crystal  system  functional  remark  one-third of the trace of the ¹⁷O hyperfine tensor [MHz]  principal ¹⁷O hyperfine coupling constant of smallest magnitude [MHz]  ¹⁷O hyperfine coupling A_yy (intermediate-magnitude principal value) [MHz]  ¹⁷O hyperfine principal value (largest in magnitude) [MHz]
amorphous phase of InGaZnO4 (270 K/ps quench)  O atom (neighbours In at 2.10 Å (which has 4 O), In at 2.15 Å (5 O), In at 2.18 Å (5 O), Zn at 2.38 Å (5 O); 2.52 Å from the defect) at interstitial H (charge 0; as H on metal; nearest metals Zn at 1.8 Å, In at 2.1 Å, In at 2.7 Å, Ga at 3.2 Å and In at 3.5 Å)  DFT-r2SCAN  a learned potential made the glass; the structure isn't a minimum in HSE06; this form is never the stable one in HSE06  -21.6  0.3  0.8  -65.8